Calculated properties

Within rev-vdW-DF2, an ordered monolayer of the carboxylic acid C9H18O2 (R-COOH → RCOO* + H*, R = octyl, H* on a surface anion) on pristine m-ZrO2(001) (3.73 molecules per nm², 1 per cell) (remark: this kind of calculation missed its lab check; includes a rearrangement of the surface) is found to have a coating thickness t (highest atom of the surface before coating to highest atom of the monolayer, H ignored) of 8.3 Å.

Within rev-vdW-DF2, an ordered monolayer of the phosphonic acid C4H11O3P (R-PO(OH)2 → RPO3H* + H*, R = butyl, H* on a surface anion) on rutile TiO2, clean (110) surface (2.61 molecules per nm², 1 per cell) (remark: this kind of calculation missed its lab check; sensitive to the slab's thickness) is found to have a coating thickness t (highest atom of the surface before coating to highest atom of the monolayer, H ignored) of 3.2 Å.

Within rev-vdW-DF2, an ordered monolayer of the phosphonic acid C12H27O3P (R-PO(OH)2 → RPO3H* + ½ H2, R = dodecyl) on bare Cu(110) (4.46 molecules per nm², 2 per cell) (remark: this kind of calculation missed its lab check) is found to have a coating thickness t (highest atom of the surface before coating to highest atom of the monolayer, H ignored) of 14.4 Å.

Within rev-vdW-DF2, an ordered monolayer of the carboxylic acid C19H38O2 (R-COOH → RCOO* + ½ H2, R = octadecyl) on bare ZrN(100) (3.18 molecules per nm², 1 per cell) (remark: this kind of calculation missed its lab check) is found to have a coating thickness t (highest atom of the surface before coating to highest atom of the monolayer, H ignored) of 15.7 Å.